First-principles data

* Ca₄TeSF₄ [Cmmm, #65]: optB88-vdW (remark: doubtful: it includes the strain energy of another functional's geometry) energy of mixing from Ca2TeF2 and Ca2SF2 in the I4/mmm structure 22.62 meV/atom